First-principles data

a (111) superlattice of perovskite BaTiO3 and BaZrO3 (2 and 2 cation planes in turn, stress-free, space group Cm) was studied in r2SCAN+rVV10 (remark: not checked against measurements), where its ECoN(Ti) equals 5.8, its maximum Ti displacement from the ideal position equals 0.09 Å, its average Zr–ligand bond length equals 2.091 Å, its minimum Zr bond distance d<sub>min</sub> equals 2.055 Å, its ECoN(Zr) equals 6 and its maximum Zr displacement from the ideal position equals 0.07 Å.
Within r2SCAN+rVV10, a rutile TiO<sub>2</sub> supercell (16 formula units) with 3 Ta and 1 Li substituting for Ti atoms (lowest-energy configuration found, relaxed to zero stress, space group Cm) (remark: not checked against measurements; the rutile cell can't hold a distortion that may lower it) is found to have an ECoN(Ti) of 5.9, a maximum Ti displacement from the ideal position of 0.08 Å, an average Li–ligand bond length of 2.063 Å, a minimum Li bond distance d<sub>min</sub> of 2.042 Å, an ECoN(Li) of 6 and a maximum Li displacement from the ideal position of 0.02 Å.
layered hexagonal (held flat) Al0.67Sc0.33N with Zn on 2.08% of the cation sites and Ti on 2.08% of the cation sites (stress-free, one quasi-random Al30Sc16TiZnN48 cell) was studied in r2SCAN+rVV10, where its ECN of Ti equals 4.8, its mean bond distance of Ti to its bonded neighbours equals 1.996 Å, its ECN of N equals 4.5 and its mean bond distance of N to its bonded neighbours equals 2.016 Å.
Within r2SCAN+rVV10, perovskite BaTiO3 with 1 Ta for Ti and 1 N for O in 8 formula units (lowest arrangement found, stress-free, space group Cm) (remark: not checked against measurements) is found to have an ECoN(Ti) of 5.1, a maximum Ti displacement from the ideal position of 0.20 Å, an average Ta–ligand bond length of 2.007 Å, a minimum Ta bond distance d<sub>min</sub> of 1.887 Å, an ECoN(Ta) of 5.6 and a maximum Ta displacement from the ideal position of 0.17 Å.
Hf<sub>0.5</sub>Zr<sub>0.5</sub>O<sub>2</sub>:Ti (12.5 cat%) in the monoclinic P21/c phase (ε<sub>xx</sub> = ε<sub>yy</sub> = -2% referred to the polar phase's (111) plane, this phase's own lowest-energy orientation, one SQS realization, Hf<sub>14</sub>Zr<sub>14</sub>Ti<sub>4</sub>O<sub>64</sub>) was studied in r2SCAN+rVV10 (remark: the monoclinic phase is strongly distorted), where its ECN of Ti equals 5.4, its mean bond distance of Ti to its bonded neighbours equals 1.969 Å, its ECN of Hf equals 6.5, its mean bond distance of Hf to its bonded neighbours equals 2.109 Å, its ECN of Zr equals 6.2 and its mean bond distance of Zr to its bonded neighbours equals 2.111 Å.